DFT results

According to B2GP-PLYP-D3(BJ)//ωB97X-D3(BJ), the gas-phase dissociative electron attachment e⁻ + tBuNH2 → CH3C(CH2)(CH3)NH2⁻ + H (parent molecule: tert-butylamine) (remark: not checked against measurements) has a thermodynamic threshold (T = 0 K) of 4.04 eV.
According to ωB97M-V//ωB97X-D3(BJ), the gas-phase dissociative electron attachment e⁻ + WCl5(NCO) → WCl5⁻ + NCO (remark: not checked against measurements; far from the other functionals) has a thermodynamic threshold (T = 0 K) of -1.25 eV.
According to CCSD(T)//ωB97X-D3(BJ), gas-phase PH2⁺ production via e⁻ + PH2(SiH3) → PH2⁺ + SiH3 + 2e⁻ (remark: not checked against measurements) has a thermodynamic threshold (T = 0 K) of 12.77 eV.
At the CCSD(T)//ωB97X-D3(BJ) level, the gas-phase dissociative ionization e⁻ + MoO3 → MoO2 + O⁺ + 2 e⁻ (remark: not checked against measurements; some of this molecule's thresholds have a large triples correction) shows a thermodynamic threshold (T = 0 K) of 19.48 eV.
At the CCSD(T)//ωB97X-D3(BJ) level, the gas-phase reaction e + SiCl2(AsH3) → AsH3⁺ + SiCl2 + 2e (remark: not checked against measurements) shows a thermodynamic threshold (T = 0 K) of 9.82 eV.
According to B2GP-PLYP-D3(BJ)//ωB97X-D3(BJ), the gas-phase dissociative electron attachment e⁻ + TiH3 → TiH2 + H⁻ (remark: not checked against measurements) has a thermodynamic threshold (T = 0 K) of 1.95 eV.
According to CCSD(T)//ωB97X-D3(BJ), the ionizing collision of an electron with a free NBr3 molecule producing NBr2 + Br⁺ + 2e (remark: not checked against measurements) has a thermodynamic threshold (T = 0 K) of 12.85 eV.
According to r²SCAN-D4//ωB97X-D3(BJ), the gas-phase dissociative ionization e⁻ + IrCp(PMe3) → IrCp⁺ + PMe3 + 2 e⁻ (remark: not checked against measurements) has a thermodynamic threshold (T = 0 K) of 9.66 eV.
At the r²SCAN-D4//ωB97X-D3(BJ) level, the gas-phase dissociative ionization e⁻ + SiF3(OiPr) → SiF3⁺ + OiPr + 2 e⁻ (remark: not checked against measurements) shows a thermodynamic threshold (T = 0 K) of 14.40 eV.
At the PBE0-D3(BJ)//ωB97X-D3(BJ) level, the reaction CFBrI2(g) + e⁻ → CFI2⁻(g) + Br(g) (remark: not checked against measurements) shows a thermodynamic threshold (T = 0 K) of 0.02 eV.
At the PBE0-D3(BJ)//ωB97X-D3(BJ) level, the ionizing collision of an electron with a free Al(SiH3)Cl molecule producing Al(SiH3) + Cl⁺ + 2e (remark: not checked against measurements) shows a thermodynamic threshold (T = 0 K) of 16.88 eV.
According to r²SCAN-D4//ωB97X-D3(BJ), the gas-phase dissociative ionization e⁻ + GeF4(py) → GeF3(py) + F⁺ + 2 e⁻ (py: pyridine) (remark: not checked against measurements) has a thermodynamic threshold (T = 0 K) of 22.83 eV.
At the r²SCAN-D4//ωB97X-D3(BJ) level, the gas-phase dissociative electron attachment e⁻ + VO(OMe) → VO⁻ + OCH3 (remark: not checked against measurements) shows a thermodynamic threshold (T = 0 K) of 2.82 eV.
At the PBE0-D3(BJ)//ωB97X-D3(BJ) level, the gas-phase dissociative electron attachment e⁻ + Hf(NMe2)(OH)2 → Hf(OH)2⁻ + NMe2 (remark: not checked against measurements) shows a thermodynamic threshold (T = 0 K) of 3.59 eV.
According to B2GP-PLYP-D3(BJ)//ωB97X-D3(BJ), Cl⁻ production by DEA to gas-phase CHCl3 with CHCl2 as the neutral fragment (remark: not checked against measurements) has a thermodynamic threshold (T = 0 K) of -0.46 eV.
According to B2GP-PLYP-D3(BJ)//ωB97X-D3(BJ), the gas-phase ion-pair formation e⁻ + TaEtCl3 → TaEtCl2⁺ (rearranged) + Cl⁻ + e⁻ (remark: not checked against measurements) has a thermodynamic threshold (T = 0 K) of 7.80 eV.
According to ωB97M-V//ωB97X-D3(BJ), the reaction RuHF3(g) + e⁻ → RuHF2⁺(g) + F(g) + 2e⁻ (remark: not checked against measurements; a ground state's spin is unsure) has a thermodynamic threshold (T = 0 K) of 13.77 eV.
At the CCSD(T)//ωB97X-D3(BJ) level, the gas-phase dissociative electron attachment e⁻ + Te(NHMe)2 → Te(NHMe)⁻ + NHMe (remark: not checked against measurements) shows a thermodynamic threshold (T = 0 K) of 0.48 eV.
According to B2GP-PLYP-D3(BJ)//ωB97X-D3(BJ), the reaction AsH(NH2)(g) + e⁻ → As(NH2)⁺(g) + H(g) + 2e⁻ (remark: not checked against measurements) has a thermodynamic threshold (T = 0 K) of 10.27 eV.
According to B2GP-PLYP-D3(BJ)//ωB97X-D3(BJ), the gas-phase dissociative electron attachment e⁻ + Ta(NMe2)3 → Ta(NMe2)2 + NMe2⁻ (remark: not checked against measurements) has a thermodynamic threshold (T = 0 K) of 3.39 eV.
According to CCSD(T)//ωB97X-D3(BJ), the gas-phase dissociative ionization e⁻ + SiHBrI → SiHI⁺ + Br + 2 e⁻ (remark: not checked against measurements) has a thermodynamic threshold (T = 0 K) of 11.33 eV.
At the B2GP-PLYP-D3(BJ)//ωB97X-D3(BJ) level, the gas-phase ion-pair formation e⁻ + SiH3(nPr) → SiH2(nPr)⁺ + H⁻ + e⁻ (remark: not checked against measurements) shows a thermodynamic threshold (T = 0 K) of 10.24 eV.
According to B2GP-PLYP-D3(BJ)//ωB97X-D3(BJ), the gas-phase dissociative electron attachment e⁻ + Al(hfac) → Al⁻ + hfac (hfac: hexafluoroacetylacetonato) (remark: not checked against measurements) has a thermodynamic threshold (T = 0 K) of 5.12 eV.
According to B2GP-PLYP-D3(BJ)//ωB97X-D3(BJ), the electron-impact fragmentation of RhCl(NH2) gas into the positive ion RhCl⁺ and the negative ion NH2⁻ (remark: not checked against measurements; a ground state's spin is unsure) has a thermodynamic threshold (T = 0 K) of 10.85 eV.
At the CCSD(T)//ωB97X-D3(BJ) level, the reaction GeH2Cl2(g) + e⁻ → GeH2Cl⁻(g) + Cl(g) (remark: not checked against measurements) shows a thermodynamic threshold (T = 0 K) of 1.77 eV.
At the PBE0-D3(BJ)//ωB97X-D3(BJ) level, the gas-phase dissociative electron attachment e⁻ + Cr(OH)2 → Cr(OH)⁻ + OH (remark: not checked against measurements) shows a thermodynamic threshold (T = 0 K) of 3.40 eV.
According to ωB97M-V//ωB97X-D3(BJ), the gas-phase dissociative ionization e⁻ + HfCp2Cl → HfCp2⁺ + Cl + 2 e⁻ (remark: not checked against measurements) has a thermodynamic threshold (T = 0 K) of 10.74 eV.
According to r²SCAN-D4//ωB97X-D3(BJ), the gas-phase dissociative electron attachment e⁻ + BMe2(CH2tBu) → BMe2 + CH2tBu⁻ (remark: not checked against measurements) has a thermodynamic threshold (T = 0 K) of 3.92 eV.
According to PBE0-D3(BJ)//ωB97X-D3(BJ), the electron-impact fragmentation of SnF3(OH) gas into the positive ion SnF3⁺ and the negative ion OH⁻ (remark: not checked against measurements) has a thermodynamic threshold (T = 0 K) of 12.06 eV.
According to B2GP-PLYP-D3(BJ)//ωB97X-D3(BJ), the gas-phase dissociative electron attachment e⁻ + BH2(vinyl) → BH2⁻ + C2H3 (remark: not checked against measurements; a ground state's spin is unsure) has a thermodynamic threshold (T = 0 K) of 4.82 eV.
According to r²SCAN-D4//ωB97X-D3(BJ), the gas-phase dissociative electron attachment e⁻ + SiH3(CH2SiMe3) → SiH3⁻ + CH2SiMe3 (remark: not checked against measurements) has a thermodynamic threshold (T = 0 K) of 2.17 eV.
At the ωB97M-V//ωB97X-D3(BJ) level, the gas-phase dissociative ionization e⁻ + C2H5I → CH2I + CH3⁺ + 2 e⁻ (parent molecule: iodoethane) shows a thermodynamic threshold (T = 0 K) of 13.56 eV.